Calculated properties

amorphous oxide with a metal composition of In:Ga:Zn = 1:1:4, O atom (neighbours Zn at 1.93 Å (which has 4 O), Zn at 1.98 Å (4 O), Zn at 1.99 Å (4 O), In at 2.39 Å (5 O); 2.51 Å from the defect) at interstitial H (charge -1; as H on metal; nearest metals In at 1.8 Å, In at 2.1 Å, Zn at 2.2 Å, Zn at 2.4 Å and Zn at 3.2 Å) by r²SCAN ΔSCF (remark: not checked against measurements; a learned potential made the glass; usually not the lowest form at this charge; without the cell's charged background, about 0.2 eV higher per unit of positive charge) → O 1s binding energy relative to the average for oxygen in the defect-free film -0.41 eV
non-crystalline In-Zn oxide of metal composition In:Zn = 1:5, O atom (bonded to 1 In and 3 Zn; to 1 In and 4 Zn without the defect; 2.87 Å from the defect) at an O vacancy holding one H (charge +1; as H on metal; the missing O was bonded to 1 In and 3 Zn; nearest metals Zn at 2.0 Å, Zn at 2.2 Å, In at 2.6 Å, Zn at 2.7 Å and Zn at 3.2 Å) by LAK on r²SCAN geometries (remark: such values missed their lab check; a learned potential made the glass) → ¹⁷O NMR quadrupolar coupling parameter C_Q -4.08 MHz
bare Si(100), with buckled dimers (p(2×2)), Cl atom (in Cl3W; bonded to W, and to Si of the surface; one of 2 alike) of reacted WCl5 (split into Cl3W (on Si) and 2 × Cl (on Si)), coverage 0.85 per nm² by PBEsol ΔSCF on r²SCAN+rVV10 geometries (remark: its lab check passed, but had no case like this; other products may be lower) → Cl 2p3/2 BE (vs. E$_{vac}$ of the adsorbate-free surface, one-point calibration to experiment) 204.72 eV
titanium monosilicide (TiSi) [Pnma, #62], (101) surface plane, FeB-type structure, axes b < c < a, 15.8 Å slab, relaxed in the 1×1 cell, cut between atomic planes 0.38 Å apart, with Ti outermost on both sides, for the outermost Si atom by DFT-r2SCAN (remark: r2SCAN probably overstates the clean faces' magnetism) → atomic displacement along the outward surface normal from the bulk-truncated position 1.55 Å, in-plane shift Δr$_∥$ from the bulk lattice site 2.14 Å, Bader effective charge Q -0.84 e, nearest-neighbor Si-Si distance 2.315 Å
HZO (HfZrO$_4$) [Pc, #7], substitutional Sc impurity at the Hf site next to a substitutional Al impurity at the Zr site, polar orthorhombic phase, Hf and Zr in alternate (001) planes, charge -1, spin 1/2, about C1 symmetry, nucleus: Zr with 7 O at 2.03 to 2.31 Å, 4.72 Å from the atom with the most spin by DFT-HSE06 (remark: this charge is never the stable one; the isotropic part is numerically unsure by about 3 MHz; the isotropic part lacks core polarization) → ⁹¹Zr principal hyperfine coupling constant of smallest magnitude -1.89 MHz, ⁹¹Zr hyperfine interaction tensor eigenvalue of second-largest magnitude -1.94 MHz, largest-magnitude principal value of the ⁹¹Zr hyperfine tensor -3.99 MHz
gaseous WOCl4(py), name: tetrachlorooxo(pyridine)tungsten by G0W0@ωB97X-D3(BJ)//ωB97X-D3(BJ) (remark: not checked against measurements) → binding energy of occupied level 25, counted from the highest, with levels of like energy grouped 24.7 eV, binding energy of occupied level 26, counted from the highest, with levels of like energy grouped 24.8 eV, binding energy of occupied level 27, counted from the highest, with levels of like energy grouped 25.2 eV, binding energy of occupied level 28, counted from the highest, with levels of like energy grouped 26.1 eV, binding energy of occupied level 29, counted from the highest, with levels of like energy grouped 29.0 eV, binding energy of occupied level 30, counted from the highest, with levels of like energy grouped 30.1 eV
non-crystalline In-Zn oxide of metal composition In:Zn = 5:1, In atom (bonded to 6 O; 3.92 Å from the defect) at an O vacancy holding two H (charge 0; as two H on metals; the missing O was bonded to 3 In; nearest metals In at 1.8 Å, In at 2.2 Å, In at 2.3 Å, In at 3.1 Å and In at 3.3 Å) by DFT-r2SCAN (remark: not checked against measurements; a learned potential made the glass; includes a lasting rearrangement of the glass; with the core hole its sign may differ) → initial-state indium 1s core-electron binding energy minus its mean value in the film without defects -0.72 eV, initial-state In 1s core-level binding energy shift relative to the same atom in the defect-free structure -0.33 eV
molecular O$_2$ interstitial defect in amorphous GaZnO (Ga/Zn = 5/1), charge -2, as a peroxide ion, with O bonded to Ga at 1.96 Å, Ga at 2.00 Å, and O bonded to Ga at 1.94 Å by DFT-r2SCAN (remark: a learned potential made the glass) → length of the O-O bond 1.475 Å, highest harmonic vibrational frequency of the defect atoms (host fixed) 875 cm-1, mean QTAIM charge of those O atoms -0.71 e
α-cristobalite SiO2(101) with 4.9 single silanols per nm², band of the Hf-O stretch of OH bonded to Hf (mixed with the motion of the slab's own bonds; one mode per cell) at the reacting site after the step O-HfBr3* + H2O → O-HfBr2(OH)* + HBr (earlier: HfBr4 binds at O-H and loses Br as HBr), 1.6 nm² cell by r²SCAN+rVV10 (remark: not checked against measurements; the product may have lower forms; less sure, as it couples to atoms that were held) → IR band intensity per simulation cell (electric field along the surface normal) 3.8 km/mol
prereaction complex for the ligand exchange Ta(C$_2$H$_5$)F$_4$(g) + Zn(C$_2$H$_5$)$_2$(g) → Ta(C$_2$H$_5$)$_2$F$_3$(g) + Zn(C$_2$H$_5$)F(g), singlet by ωB97X-D3(BJ) → r(Zn–F) for the bond made in the reaction 2.45 Å, Mayer bond order for the zinc–fluorine bond established in the course of the reaction 0.08
non-crystalline Ga-Zn oxide of metal composition Ga:Zn = 1:1, Zn atom (bonded to 4 O; 2.59 Å from the defect) at an O vacancy holding two H (charge +2; as one H on metal and a hydroxyl; the missing O was bonded to 2 Ga and 1 Zn; nearest metals Zn at 1.7 Å, Ga at 1.8 Å, Ga at 3.0 Å, Ga at 3.1 Å and Ga at 3.6 Å) by DFT-r2SCAN (remark: not checked against measurements; a learned potential made the glass; includes a lasting rearrangement of the glass; without the cell's charged background, about 0.2 eV higher per unit of positive charge; with the core hole its sign may differ) → initial-state zinc 1s core-electron binding energy minus its mean value in the film without defects -0.31 eV, initial-state Zn 1s core-level binding energy shift relative to the same atom in the defect-free structure 0.20 eV
wurtzite Al$_{0.67}$Sc$_{0.33}$N co-doped with Mg (2.08% of cation sites) and Si (2.08% of cation sites), stress-free, one quasi-random Al30Sc16SiMgN48 cell by DFT-HSE06 (remark: not checked against measurements) → cell parameter a 3.263 Å, lattice constant c 5.001 Å
the reaction HI* → H* + I* on Ru(0001) precovered with 11.8 O per nm², 1.02 nm² cell by RPBE//rev-vdW-DF2 (remark: any barrier to entering the layer is left out; the saddle is mainly another motion than the bond's breaking) → transition-state energy referenced to the vapor-phase reactant 0.44 eV
pristine (111) facet of Al, ordered monolayer of the thiol C6H6S (R-SH → RS* + ½ H2, R = phenyl), 4.84 molecules per nm², 2 per cell by r²SCAN+rVV10 on rev-vdW-DF2 geometries (remark: this kind of calculation missed its lab check; such changes were mostly too negative; a thicker slab binds a little more weakly) → work-function modification Δϕ due to the coating -0.91 eV
beta-Ga2O3 [C2/m], Fe on Ga's site next to Zn on Ga's site, in its lowest form at each charge by DFT-r2SCAN (remark: not checked against measurements) → relaxation volume at charge -1, Fermi level at the top of the valence band 4.8 Å^3, relaxation volume for q = -1, E$_F$ at the CBM -2.4 Å^3
added Ag atom in a-SiOCN (11% H), charge -1, Fermi level at mid-gap, mean over cells' lowest sites by DFT-r2SCAN (remark: not checked against measurements; the glass is a bond-switching model) → E$_{sol}$ (ref. bulk Ag) 2.20 eV, dissolution energy with respect to a free Ag atom -0.68 eV